DFT results

Task: estimate the r2SCAN+rVV10 result for K2Ac3Te4 [P-3m1].
Answer: formation energy from the elements -1.55 eV/atom

Q: What does PBE give for rhombohedral RbICl [#148]?
A: The formation energy from the elements is -1.29 eV/atom.